DFT results

## a-HfO$_{2}$ (6.7 OH/nm²), Se atom (bonded to 2 H, and to Hf of the surface) of intact adsorbed H2Se, adsorbed at an areal density of 0.84/nm²
r²SCAN ΔSCF on r²SCAN+rVV10 geometries results
remark: its lab check passed, but had no case like this; one small patch, and a learned potential made the glass; its calibration, in a metal, may not carry over
E$_{B}$(Se 3d5/2) (adsorbate-free surface E$_{vac}$ = 0, calibrated to one experimental line): 61.01 eV

## α-cristobalite SiO2(101) with 4.9 single silanols per nm², Se atom (in C5H14OSbSeSi; bonded to Si and Sb) of the adsorbed product of the step O-Sb(OEt)2* + Se(SiMe3)2 → O-Sb(OEt)(Se(SiMe3))* + SiMe3(OEt) (earlier: Sb(OEt)3 binds at O-H and loses OEt as EtOH), coverage 0.61 per nm²
PBEsol ΔSCF on r²SCAN+rVV10 geometries results
remark: its lab check passed, but had no case like this; its calibration, in a metal, may not carry over; the product may have lower forms; less sure, as electrons probably drifted into a level that the hole pulls down
E$_{B}$(Se 3d5/2) (adsorbate-free surface E$_{vac}$ = 0, calibrated to one experimental line): 59.67 eV